compound  symmetry  system  functional  calculated smallest valence-to-conduction band gap at the same k-point [eV]  experiment
(001) rock-salt NaF surface  -  4.5 Å thick film  HSE06@PBE  7.692  bulk NaF (Fm-3m): band gap = 11.5 eV
(001) MgHfTiO5 surface  No. 12  10.1 Å thick film  HSEsol  3.559  -
(110) MgO surface  -  6.0 Å thick film  PBE0@PBE  4.263  bulk MgO (magnesia, Fm-3m): band gap = 7.8 eV
(110) chalcopyrite CdGeAs2 surface  -  6.3 Å thick film  DFT-LDA  0.441  bulk CdGeAs2 (chalcopyrite, I-42d): band gap = 0.53 eV (298 K)
Al2AsP  P3m1  (11-20) surface, 5.9 Å film  LAK  1.823  -
(100) GeSiO4 surface  No. 65  15.3 Å thick film  PW91  2.507  -
SnPtS2Se2  No. 10  two-dimensional (2D) nanosheet, 1L  HSE06@PBE  1.768  -
Bi3SbTe6  No. 8  two-dimensional (2D) nanosheet, 3-layer  r²SCAN+D3(BJ)  0.693  -
InGaSeTe  R3m  -  HSE06@PBE  0.861  -
(10-10) AlN surface  -  10.8 Å thick film  rSCAN  3.184  bulk AlN (adamantine, P63mc): band gap = 6.2 eV (300 K)
(0001) corundum-type In2O3 surface  No. 167  7.3 Å thick film  WC  1.642  bulk In2O3 (Ia-3): band gap = 2.6 eV
(11-20) MgCd2S2Se surface  No. 156  6.3 Å thick film  DFT (PBE)  2.028  -
(001) B1 MgS surface  -  7.8 Å thick film  DFT (PBE)  3.133  -
(11-20) Zn2PI surface  No. 160  8.1 Å thick film  DFT (PBEsol)  1.934  -
Al5GaN6  -  (10-10)-cut slab, thickness ≈ 9 Å, indexed as {11-20} in the underlying hexagonal cell  HSE06@PBE  4.114  -
MgCdZn2O4  No. 38  -  HSE06 hybrid DFT  2.227  -